{"formula": "TaCo2Al", "sg": "Fm-3m", "case": "-1.5% biaxial strain in the (001) plane", "xc": "DFT (r2SCAN)", "calculated density [g/cc]": 10.59, "mean NN distance [Å]": 2.551, "shortest center-to-vertex distance in the Ta coordination polyhedron [Å]": 2.551, "longest Ta bond length in the first coordination shell [Å]": 2.551, "strain component in the direction normal to (001) [%]": 1.487}